PBEsol ΔSCF on r²SCAN geometries predicts that a Ti atom (bonded to 7 O at 2.08 to 2.23 Å and 1 Zr at 2.62 Å; 3.1 Å from the defect's centre; 2.5 Å into the orthorhombic Hf0.5Zr0.5O2 from the electrode's outer plane that the polarization points towards) at Al on N's site (in the electrode's outer plane that the polarization points towards) in a stack of o-Hf0.5Zr0.5O2 layer with TiN(111) contacts on both sides and a surplus of 5.6 O atoms per nm² (remark: atoms' shifts narrowly missed their lab check; one small model of the interface; the oxide has a head-to-head domain wall; includes a wider rearrangement of the stack; atoms move off their sites) has a change in the same atom's Ti 2p binding energy on introducing the defect of -0.17 eV, an initial-state Ti 2p binding energy shift relative to the same atom in the defect-free structure of -0.54 eV and a final-state contribution to the Ti 2p core-level shift relative to the same atom without the defect of 0.37 eV. r²SCAN predicts that an O atom (bonded to 2 In and 2 Ga; to 2 In and 1 Ga without the defect; 2.24 Å from the defect) at an O vacancy (charge 0; the missing O was bonded to 2 Ga and 1 Zn; nearest metals Ga at 1.6 Å, Zn at 1.6 Å, Ga at 1.7 Å, Zn at 3.1 Å and In at 3.3 Å) in amorphous InGaZnO4 (remark: not checked against measurements; a learned potential made the glass; with the core hole its sign may differ) has an initial-state contribution to the O 1s binding energy shift from the average over O atoms in the defect-free film of 0.52 eV and a defect-induced initial-state shift in the O 1s binding energy of the same atom of 0.35 eV. rev-vdW-DF2 gives the reaction Hacac* → acac* + H* on Si-terminated PtSi(011) (axes b < a < c) (Hacac: acetylacetone (enol), acac: acetylacetonate) (remark: this method missed its lab check) an intrinsic activation energy of the surface step, from the adsorbed reactant of 1.04 eV and an E_a,app (from the gas-phase reactant) of -0.93 eV. GGA-PBEsol predicts that interstitial O at the (8 -9 1 12)/(3 2 -5 -18) asymmetric grain boundary (64°) of hcp Ru (site ranked 3 of 159 by stability with a machine-learned interatomic potential (1 = most stable), 0.8 solute atoms/nm²) (remark: not checked against measurements) has a segregation energy, E_seg = E(segregated) − E(most stable site in bulk Ru) of -2.52 eV. RPBE on rescaled r²SCAN geometries predicts that a substrate-free layer, 1.71 nm thick, parallel to the (100) plane of cubic Rh (#225) (9 monolayers, 300 K, transport along [011]) (remark: not checked against measurements) has a Sharvin conductance per unit width of 38.2 G₀/nm, a Sharvin conductance per unit cross section G_Sh/A of 1.71 ×10¹⁵ S/m², a ballistic conductance per unit area relative to bulk of 0.755 and a conductivity relative to bulk at the same constant relaxation time of 0.591. r²SCAN with semicore states gives the 36 Zn atoms in amorphous In-Ga-Zn-O (In:Ga:Zn = 1:1:2) (pristine, quenched model 3) (remark: such values missed their lab check; a learned potential made the glass) a mean absolute C_Q(⁶⁷Zn) (all sites) of 20.7 MHz, a mean absolute ⁶⁷Zn quadrupolar coupling constant C_Q over the 28 sites coordinated by 4 O atoms of 21.2 MHz and a mean absolute ⁶⁷Zn quadrupolar coupling constant C_Q over the 7 sites coordinated by 5 O atoms of 20.8 MHz. HSE06 ΔSCF on r²SCAN+rVV10 geometries predicts that an O atom (in C6H20HfLaN3O2; bonded to Hf and La) of the adsorbed product of the step La-O-H* + Hf(NMe2)4 → La-O-Hf(NMe2)3* + HNMe2 (earlier: LaCp3 binds at O-H and loses Cp as CpH, then H2O replaces the grafted group's Cp with OH, releasing CpH (twice)) on α-cristobalite SiO2(101) with 4.9 single silanols per nm² (coverage 0.61 per nm²) (remark: not checked against measurements; the product may have lower forms) has an O 1s core-level shift with respect to O bound to 2 H atoms in gaseous H2O of -5.10 eV. HISS gives the As–vacancy pair in Si-I (total spin moment of 1 μB in the 0 charge state and 0 μB in the -1 charge state) (remark: the spin is unsure; this method missed its lab check) a (0/1-) thermodynamic transition level above the valence band edge of 1.16 eV and a (0/1-) thermodynamic transition level below the conduction band edge of 0.26 eV. r²SCAN+rVV10 predicts that an antipolar Pbca Hf0.5Zr0.5O2 (001) slab in vacuum (6 cation layers) (indexed with a = 10.0 Å, b = 5.2 Å, c = 5.1 Å, alternating Hf/Zr planes, +3% in-plane biaxial strain, unpassivated) (remark: not checked against measurements) has a mean cation q_Bader (cation layer 1 from the surface, two-face average) of 2.57 e, a mean cation q_Bader (cation layer 2 from the surface, two-face average) of 2.66 e and a mean cation q_Bader (cation layer 3 from the surface, two-face average) of 2.67 e. transition-state theory on optB88-vdW//r²SCAN+rVV10 gives the reaction Ru(tmm)(CO)3 → C7H5O3Ru* + H* (by C-H scission; Ru(tmm)(CO)3 = tricarbonyl(trimethylenemethane)ruthenium) at a full inhibitor layer of trimethoxy(propyl)silane (bound by Si(nPr)(OMe)3 → SiC5H13O2* + CH2O* + ½ H2; 2.0 per nm²) on clean (110) surface of tungsten (A = 1.48 nm², P = 10 Pa) (remark: not checked against measurements; an unconfirmed saddle; the inhibitors move aside, over an unknown barrier; with estimated vibrations) an Arrhenius activation energy for reaction from the adsorbed state (250 °C) of 1.70 eV, a log10 k_fwd (k_fwd in s⁻¹, adsorbed reactant) at 250 °C of -6.1, a log10 of the reverse rate constant in s⁻¹ at 250 °C of 4.3 and a log10 γ (γ = reaction probability per collision) at 250 °C of -16.5. transition-state theory on r²SCAN+rVV10 gives the reaction MoF6 → MoF5* + F* at a full inhibitor layer of acetic acid (bound by AcOH + NH2* → C2H3O2* + NH3; 4.3 per nm²), less one molecule per cell, on amorphous Si3N4 with 4.3 NH2 and 4.3 NH per nm² (1.16 nm² cell, gas at 10 Pa) (remark: not checked against measurements; its edge-sharing tetrahedra may be unusually reactive; one patch of a glass that a learned potential made; the product can fall back, so it assumes a further step that takes 1 s; the slab has a lower form; with estimated vibrations) a log10 of the net rate per site in s⁻¹ at 250 °C, ignoring competing reactions of -1.4, a log10 of the net rate per site in s⁻¹ at 400 °C, ignoring competing reactions of -4.1 and a log10 of the net rate per site in s⁻¹ at 550 °C, ignoring competing reactions of -5.9. rev-vdW-DF2 gives Pt(111) slab with an OH adsorbate layer (in-plane cell area 1.29 nm²) a mean reaction energy per adsorbate for forming the adlayer from H2O(g) and H2(g), at 0.8 nm⁻² of 0.65 eV, a mean reaction energy per adsorbate for forming the adlayer from H2O(g) and H2(g), at 2.3 nm⁻² of 0.47 eV, a mean reaction energy per adsorbate for forming the adlayer from H2O(g) and H2(g), at 9.3 nm⁻² of 0.44 eV, a mean reaction energy per adsorbate for forming the adlayer from H2O(g) and H2(g), at 11.7 nm⁻² of 0.47 eV, a mean reaction energy per adsorbate for forming the adlayer from H2O(g) and H2(g), at 14.8 nm⁻² of 0.49 eV and a mean reaction energy per adsorbate for forming the adlayer from H2O(g) and H2(g), at 16.3 nm⁻² of 0.67 eV.